Calculated properties

GaAs(110) covered by HfB2 by DFT-r2SCAN => interface energy per unit area 1.74 J m-2
film of Co(0001) on SrHfO3(001) by r2SCAN+rVV10 => equilibrium interfacial distance d_0 1.83 Å